{"formula": "Sr2Pd6InGe", "sg": "C2/m", "xc": "r2SCAN meta-GGA", "electrons per atom (filled shells, Pd 4d)": 9.5, "band centre from the Fermi level (filled shells, Pd 4d) [eV]": -2.80, "electrons per atom (filled shells, In 5s)": 1.3, "band centre from the Fermi level (filled shells, In 5s) [eV]": -6.06, "electrons per atom (filled shells, In 5p)": 2.3, "band centre from the Fermi level (filled shells, In 5p) [eV]": -2.50}
{"formula": "rhombohedral LiY2TaO6", "sg": "R3", "xc": "r2SCAN shifted to the HSE06 gap", "refractive index at 589 nm (across c)": 1.98, "refractive index at 589 nm (along c)": 1.93}
{"formula": "orthorhombic ScNiZn", "sg": "Pnma", "xc": "r2SCAN meta-GGA", "energy of formation [eV per atom]": -0.46}
{"formula": "orthorhombic Fe2Ni", "sg": "Cmcm", "xc": "r2SCAN meta-GGA", "resistivity times mean free path along worst axis [×10⁻¹⁶ Ω m²]": 10.6, "spin polarisation of current [%]": 76}